- PdTa$_2$ [#129]: DFT (r2SCAN) cell volume per atom 16.9 Å^3/atom
- CrYbPoO$_6$ [#163]: DFT (r2SCAN) average Bader charge of Yb 2.22 e, average Bader charge of Cr 1.97 e, average Bader charge of Po 2.85 e, average Bader charge of O -1.17 e
- PbAt$_2$ [#166]: r2SCAN+rVV10 average Bader charge of Pb 0.86 e, average Bader charge of At -0.43 e
- CaSr$_2$Cs$_3$Br$_9$ [#164]: r2SCAN+SOC spin splitting ΔE$_{VB}$ 0.00 meV, valence-band spin-splitting constant 0.00 eV Å, CB spin splitting 0.00 meV, coefficient α of the linear-in-k spin splitting in the conduction band 0.00 eV Å
- Al$_3$Ga$_8$Mg$_3$ [#71]: DFT (r2SCAN) average Bader charge of Mg 1.54 e, average Bader charge of Ga -0.77 e, average Bader charge of Al 0.52 e
- Sn6NiHo2 [Cmmm]: DFT (r2SCAN) volume-normalized absorption cross section of a small nanosphere in water (400–700 nm) 13 μm²/μm³, volume-normalized absorption cross section of a small nanosphere in water (700–1350 nm) 4.3 μm²/μm³
- Y3AgAl3Ge2 [P-62m]: DFT (r2SCAN) formation energy -0.68 eV atom⁻¹
- MgNa$_2$H$_4$ [#142]: DFT (r2SCAN) valence-band separation E$_{v1}$ − E$_{v2}$ 0.19 eV
- NiCo$_2$Ti$_3$P$_6$O$_{24}$ [#146]: r2SCAN+U splitting between the top valence band and the next same-spin band 0.00 eV, ΔE to VB top of opposite spin 0.11 eV
- Na2CeNpS4 [P2/m]: DFT (r2SCAN) formation energy -2.01 eV atom⁻¹
- AlCrW2O8 [P2/c]: r2SCAN+U Al 3p PDOS per atom integrated over occupied states 0.6, VBM-referenced center of mass of the occupied Al 3p partial DOS -6.11 eV, Cr 3d PDOS per atom integrated over occupied states 4.1, VBM-referenced center of mass of the occupied Cr 3d partial DOS -3.04 eV, W 5d PDOS per atom integrated over occupied states 3.2, VBM-referenced center of mass of the occupied W 5d partial DOS -5.06 eV
- LaMgRh4 [F-43m]: DFT (r2SCAN) volume-normalized absorption cross section of a small nanosphere in water (400–700 nm) 18 μm²/μm³, volume-normalized absorption cross section of a small nanosphere in water (700–1350 nm) 3.5 μm²/μm³
- V$_2$GaO$_5$ [#2]: r2SCAN+U splitting between the top valence band and the next same-spin band 0.05 eV
- IrNiSbO$_6$ [#102]: DFT (r2SCAN) mean Ni spin magnetic moment including the spin polarization it induces 1.93 μB, mean Ir spin magnetic moment including the spin polarization it induces 1.68 μB
- Ga$_2$CuRu [#67]: DFT (r2SCAN) volume-normalized absorption cross section of a small nanosphere in water (400–700 nm) 9.5 μm²/μm³, volume-normalized absorption cross section of a small nanosphere in water (700–1350 nm) 6.0 μm²/μm³
- YTaIr2Al [I-4m2]: DFT (r2SCAN) Y-site V$_{zz}$ 7.60 ×10²¹ V/m², Y-site field-gradient asymmetry parameter 0.00, Ta-site V$_{zz}$ 5.38 ×10²¹ V/m², Ta-site field-gradient asymmetry parameter 0.00, magnitude of e²qQ/h at the Ta site 412 MHz, highest pure quadrupole resonance frequency of tantalum 88.4 MHz
- MgCuAg$_2$F$_6$ [#14]: DFT (r2SCAN) hole eff. mass (b direction) 11 m0, effective hole mass parallel to a 16 m0
- strontium hafnate [#127]: DFT (r2SCAN) mean atoms-in-molecules (AIM) basin volume for Sr 16.6 Å³, mean atoms-in-molecules (AIM) basin volume for Hf 9.7 Å³, mean atoms-in-molecules (AIM) basin volume for O 14.1 Å³
- rubidium bromate [#160]: DFT (r2SCAN) valence-band separation E$_{v1}$ − E$_{v2}$ 0.15 eV
- C2H3CuO2 [P21/m]: r2SCAN+rVV10 formation energy -0.58 eV atom⁻¹
- C$_4$H$_2$KN$_5$O$_6$ [#14]: r2SCAN+rVV10 single-crystal elastic constant C44 9.3 GPa, single-crystal elastic constant C55 14.2 GPa, single-crystal elastic constant C66 5.7 GPa, single-crystal elastic constant C15 3.7 GPa, single-crystal elastic constant C25 -1.2 GPa, single-crystal elastic constant C35 -0.6 GPa
- In$_9$Zn$_2$Ba$_3$ [#71]: DFT (r2SCAN) cell volume per atom 28.4 Å^3/atom
- AgCu$_3$ [#129]: DFT (r2SCAN) cell volume per atom 12.9 Å^3/atom
- Ag$_3$LaF$_6$ [#14]: DFT (r2SCAN) mean atoms-in-molecules (AIM) basin volume for Ag 17.4 Å³, mean atoms-in-molecules (AIM) basin volume for La 17.8 Å³, mean atoms-in-molecules (AIM) basin volume for F 13.1 Å³